When a neutral As vacancy in KCaAs (P4/nmm) (24-atom cell, from the pure elements) is calculated with DFT (r2SCAN), the formation energy is 4.23 eV.
We ran r²SCAN+rVV10 on a MoZnInF$_6$(11-20) slab (P312, No. 149) (t$_{film}$ = 8.2 Å) and found that its ionization energy is 5.00 eV.
We ran DFT (r2SCAN) on a neutral arsenic-on-phosphorus antisite (site 1 of 3) in ordered NbAs$_{0.25}$P$_{0.75}$ (Pc, No. 7) (supercell size: 32 atoms) and found that its mean outward shift of the defect site's first shell of neighbours is 0.041 Å and its largest shift of a host atom is 0.045 Å.
When a neutral Se-on-Pt antisite (site 2 of 3) in Pt5Se8Te2 (P-3m1) (45-atom cell, from the pure elements) is calculated with r²SCAN+D3(BJ), the formation energy is 1.86 eV.